crystal	symmetry	system	functional	atomic volume [Å3/atom]
VF$_2$Cl	P4/mmm, tetragonal	-	PET-OMat-S (machine-learned potential)	18.7
Ga$_2$NP	R3m, rhombohedral	-2.4% [0001] uniaxial strain	MACE-MPA-0 (machine-learned potential)	16.0
WTi$_3$Si$_3$Ge	Pm, monoclinic	(001)-plane biaxial strain: -1.2%	PET-OMat-S (machine-learned potential)	15.0
Mg$_2$Cd$_4$S$_5$Se	P3m1, trigonal	-	PBE	25.7